At the ωB97M-V/SMD//B3LYP-D4 level, the aqueous oxidation of the Si-Si bond of Si(OH)3-SiH2BH3⁻ (a cluster model of boron-doped silicon) by HO2⁻ (3 further explicit waters, etchant at 1 mol/L, multistep oxidation) (remark: this method missed its lab check; continuum solvation is poor at so high a charge) shows an electronic energy of the reactant complex relative to the separated reactants of -71.5 kJ/mol, an electronic energy of the first transition state relative to the separated reactants (Si-O forms) of -9.7 kJ/mol, an electronic energy of the intermediate relative to the separated reactants (adduct) of -52.0 kJ/mol, an electronic energy of the second transition state relative to the separated reactants (Si-O forms, Si-Si breaks, O-O breaks and H transfer) of -20.5 kJ/mol and an electronic energy of the product complex relative to the separated reactants of -619.0 kJ/mol.
At the RPBE on r2SCAN geometries level, In_N in tungsten mononitride [Pm-3m] (rich limits set by the pure elements or spontaneous vacancies, ignoring other compounds) (remark: not checked against measurements) shows a solution energy (W-rich, In from bulk In) of 4.78 eV and a solution energy (N-rich, In from bulk In) of 5.25 eV.
According to r2SCAN on HSE06 geometries, Mg_In–Mg_In in bixbyite indium sesquioxide [Ia-3] (charge -1, spin 1/2, on the In site with 6 O at a mean 2.18 Å and the In site with 6 O at a mean 2.19 Å, about C1 symmetry) (remark: this charge is never the stable one) has a net spin on all the In atoms of -0.01 electrons, a net spin on all the Mg atoms of -0.01 electrons and a net spin on all the O atoms of 1.03 electrons.
According to r2SCAN-D4//rev-vdW-DF2, gaseous PbC9H25NOSi2 in the saturated vapor over solid Pb2(hmds)2(OiPr)2 (molecular crystal, space group P-1, 1 formula unit per primitive cell) (remark: the same calculation in rev-vdW-DF2 missed its lab check on differences between like compounds; melting and decomposition are ignored; this method overstates metal-organics' vapor pressures, on average over tenfold) has a mole fraction (at the temperature where the vapor pressure is 1 Torr) of 0.0025.
At the r2SCAN molecular dynamics level, the recoil ejection of GeO from the surface of initially bare Ge(100), with buckled dimers (p(2×2)), then modified (added O: 18.8 per nm²) (kick along the outward normal to the group GeO as a whole with ligands that it shared with its neighbours, which has 3 Ge-O and 1 O-Ge bonds to the surface and whose Ge lies 1.11 Å below the highest atom, 1.28 nm² cell at 0 K, one trajectory after a recoil of 18.21 eV, the departing fragment being the kicked atoms with any ligands that hung on them, less any that have broken away) shows a rise of the departing fragment (at 8.5 fs) of 0.52 Å, a rise of the departing fragment (at 17.42 fs) of 1.03 Å, a rise of the departing fragment (at 27.17 fs) of 1.52 Å, a rise of the departing fragment (at 38.78 fs) of 2.02 Å, a rise of the departing fragment (at 52.98 fs) of 2.51 Å and a rise of the departing fragment (at 73.33 fs) of 3.01 Å.
According to PBEsol on HSE06 geometries, P on Si's site next to interstitial F in 4H-SiC [P63mc] (4H polytype, charge +1, spin 1/2, on the quasi-cubic site of Si, about C1 symmetry, nucleus: Si with 4 C at 1.86 to 1.90 Å, 1.9 Å from the atom with the most spin) (remark: this charge is never the stable one; the isotropic part lacks core polarization) has an isotropic ²⁹Si hyperfine coupling a of 6.15 MHz and an axial ²⁹Si hyperfine coupling b (A∥ = a + 2b) of 0.45 MHz.
At the DFT-HSE06 level, Co_Ga in beta-gallia [C2/m] (on the Ga site with 6 O neighbours at a mean 2.00 Å, net spin 0 μB at charge 0 and 1 μB at charge -1, in a metastable form at charge -1) (remark: the spin is unsure; a lower electronic state was found; such values missed their lab check) shows a relaxation energy (charge 0, from the geometry of charge -1) of 1.37 eV, a Huang Rhys factor (charge 0, from the geometry of charge -1) of 24, an effective phonon energy (charge 0, along the 0/-1 configuration coordinate) of 53 meV, a relaxation energy (charge -1, from the geometry of charge 0) of 1.33 eV, a Huang Rhys factor (charge -1, from the geometry of charge 0) of 26 and an effective phonon energy (charge -1, along the 0/-1 configuration coordinate) of 46 meV.
At the DD-r2SCAN level, Mg on Ti's site in tetragonal SrTiO3 [I4/mcm] (net spin 0 μB at charge 0 and 1 μB at charge -1, in a metastable form at charge -1) (remark: one charge is never the lowest (negative U); depends on the cell's size; may include a distortion of the host itself) shows a transition level above valence band (0/-1) of 0.95 eV and a transition level below conduction band (0/-1) of 2.80 eV.
According to DFT-r2SCAN, a Ga atom (bonded to 5 O; 3.27 Å from the defect) at an O vacancy holding one H (charge -1; as H on metal; the missing O was bonded to 2 In, 1 Ga and 1 Zn; nearest metals Zn at 1.9 Å, In at 2.3 Å, In at 2.3 Å, Ga at 2.5 Å and In at 3.4 Å) in In-Ga-Zn oxide (amorphous, 1:2:1 metal atomic ratio) (remark: such values missed their lab check; a learned potential made the glass; it may ionize in a larger cell; metals trap two of the electrons, and in HSE06 such forms are almost never as stable as charge +1) has a quadrupole coupling C_Q of ⁷¹Ga of 14.9 MHz and a field-gradient asymmetry η of 0.63.
According to r2SCAN + Kubo-Greenwood on PBEsol geometries, As randomly substituted for Ir in iridium [Fm-3m] (12.0 per 100 lattice sites, atoms at rest, averaged over directions) (remark: spin-orbit coupling, which is left out, would probably raise it) has a residual resistivity of 54.3 μΩ cm and a residual resistivity per defect concentration of 4.5 μΩ cm per % of sites.
At the transition-state theory on PBEsol level, a single Sn adatom at an A step (with a square microfacet) of Rh(111) (remark: the same calculation in r2SCAN+rVV10 missed its lab check on barriers; the prefactor is assumed, and may be tenfold off) shows a rate per path of descending the step by exchange (25 °C) of 0.16 s⁻¹, a rate per path of descending the step by exchange (100 °C) of 64 s⁻¹, a rate per path of descending the step by exchange (250 °C) of 61000 s⁻¹ and a rate per path of descending the step by exchange (400 °C) of 2.7e+06 s⁻¹.
According to rev-vdW-DF2//r2SCAN+rVV10, the reaction N-Zr(NH2)(NMe2)2* + NH3 → N-Zr(NH2)2(NMe2)* + HNMe2 (co-reactant's ligand exchange; following N-H* + Zr(NMe2)4 → N-Zr(NMe2)3* + HNMe2 and then N-Zr(NMe2)3* + NH3 → N-Zr(NH2)(NMe2)2* + HNMe2; the grafted Zr is bonded to one NH and one NH2 of the surface) on β-Si3N4(0001) with 6.0 NH2 and 6.0 NH per nm² (1.50 nm² cell) (remark: r2SCAN+rVV10 missed its lab check on barriers) has an activation barrier (from the adsorbed state) of 0.81 eV, a transition-state energy (relative to the separated reactants) of 0.28 eV, a reverse barrier (from the adsorbed products) of 0.67 eV and an overall barrier (largest rise from any state to a later one, desorption included) of 0.90 eV.
At the rev-vdW-DF2 level, the reaction Ru(CH2CHCHCH2)(PhEt)* → Ru(PhEt)* + CH2CHCHCH2* on Ru(10-15) precovered with 11.8 H per nm² (1.69 nm² cell, PhEt: ethylbenzene) (remark: this method missed its lab check on clean surfaces' barriers; an adsorbate's ring lies on the surface, and has nearly left its metal) shows an activation barrier from the adsorbed reactant of 0.47 eV.
At the r2SCAN+rVV10 level, low-quartz SiO2(0001), initially bare with surface Si-O-Si linkages, after 7.0 O per square nanometer are each substituted with 2 Cl (1.44 nm² cell) (remark: a rebuilt layer, which a real surface needn't reach; from a provisional projection) shows a mean ICOHP of the intact back bonds to O before the modification (lifted surface Si bonded to 3 Cl of the added atoms) of -9.07 eV and a mean ICOHP of the intact back bonds to O after the modification (lifted surface Si bonded to 3 Cl of the added atoms) of -8.36 eV.
At the r2SCAN+rVV10 level, the reaction O-H* + Ta(NtBu)(NEt2)3 → O-Ta(NtBu)(NEt2)2* + HNEt2 (first ligand exchange) on monoclinic ZrO2(001) ALD starting surface with 7.5 bridging hydroxyls (OH) per nm² (1.07 nm² cell) (remark: crowded by its periodic images) shows a zero-point correction to the activation barrier (from the adsorbed state) of -0.02 eV and a zero-point correction to the transition-state energy (relative to the separated reactants) of -0.03 eV.
According to DFT-HSE06, Cd_Al in alpha-aluminium oxide [R-3c] (charge +1, spin 1, about C3 symmetry) has a net spin on all the Al atoms of -0.03 electrons, a net spin on all the Cd atoms of 0.24 electrons and a net spin on all the O atoms of 1.80 electrons.
According to CCSD(T)//ωB97X-D3(BJ), the gas-phase ion-pair formation e⁻ + SiCl2(NMe2) → SiCl2⁻ + NMe2⁺ (rearranged) + e⁻ (remark: not checked against measurements) has a thermochemical threshold energy at 0 K of 6.86 eV.
At the DFT-r2SCAN level, an O atom (bonded to 4 Zn; 3.01 Å from the defect) at an O vacancy (charge +2; the missing O was bonded to 1 Ga and 2 Zn; nearest metals Zn at 2.3 Å, Zn at 2.4 Å, Ga at 2.5 Å, Zn at 2.9 Å and Ga at 3.0 Å) in In-Ga-Zn oxide (amorphous, 1:3:6 metal atomic ratio) (remark: such values missed their lab check; a learned potential made the glass) shows a quadrupole coupling C_Q of ¹⁷O of 2.10 MHz and a field-gradient asymmetry η of 0.59.
At the G0W0@ωB97X-D3(BJ)//ωB97X-D3(BJ) level, gaseous Co(CO)(NO)(PF3) (name: carbonyl(nitrosyl)(trifluorophosphine)cobalt) (remark: not checked against measurements; spin-contaminated) shows a binding energy of occupied level 1 (counted from the highest, with levels of like energy grouped) of 8.3 eV, a binding energy of occupied level 2 (counted from the highest, with levels of like energy grouped) of 8.6 eV, a binding energy of occupied level 3 (counted from the highest, with levels of like energy grouped) of 9.0 eV, a binding energy of occupied level 4 (counted from the highest, with levels of like energy grouped) of 9.1 eV, a binding energy of occupied level 5 (counted from the highest, with levels of like energy grouped) of 9.4 eV and a binding energy of occupied level 6 (counted from the highest, with levels of like energy grouped) of 9.7 eV.
At the DFT-PBEsol level, Si-doped polar orthorhombic Hf0.25Zr0.75O2 (Pca2₁) with Si on 3.12% of cation sites (stress-free, one quasi-random Zr24Hf7SiO64 cell, single domain, axis 1 the long one and 3 along the polarization as counted from fluorite) (remark: not checked against measurements) shows an elastic constant C44 of 76 GPa, an elastic constant C55 of 72 GPa and an elastic constant C66 of 107 GPa.
At the DFT-r2SCAN level, a Ga atom (bonded to 5 O; 3.76 Å from the defect) at an O vacancy (charge +2; the missing O was bonded to 2 Ga and 1 Zn; nearest metals Ga at 1.6 Å, Ga at 2.4 Å, Zn at 2.8 Å, Ga at 3.4 Å and Ga at 3.6 Å) in amorphous Ga-Zn oxide (Ga:Zn = 5:1) (remark: not checked against measurements; a learned potential made the glass; without the cell's charged background, about 0.2 eV higher per unit of positive charge; with the core hole its sign may differ) shows an initial-state Ga 1s binding-energy shift (relative to its element's mean in the defect-free film) of 0.04 eV and an initial-state Ga 1s binding-energy shift (relative to the same atom without the defect) of 0.25 eV.
At the DFT-PBEsol level, Zn_6/(2×1)-O/Mo(110) (θ_O = 0.5 ML, O at 3-fold hollow sites) (unreacted with the surface) (remark: the same calculation in r2SCAN+rVV10 missed its lab check; a larger cell may hold a lower, longer shape; the flat form isn't level) shows an energy of the heaped or upright form less the flat-lying form of 0.22 eV.
At the DD-r2SCAN level, P_In–C_P in zinc-blende indium(III) phosphide [F-43m] (in its lowest form at each charge) shows a lowest principal value of the elastic dipole (positive if it expands the crystal) (charge +1, Fermi level at the valence band top) of -20.3 eV, a middle principal value of the elastic dipole (positive if it expands the crystal) (charge +1, Fermi level at the valence band top) of -17.3 eV and a highest principal value of the elastic dipole (positive if it expands the crystal) (charge +1, Fermi level at the valence band top) of -17.3 eV.
At the ωB97M-V//ωB97X-D3(BJ) level, the gas-phase adduct of MoBr4 with CH3OH preceding oxidative addition to form MoH(CH3O)Br4 (triplet) (remark: not checked against measurements) shows an enthalpy at 298 K relative to the separated reactants of -73.1 kJ/mol.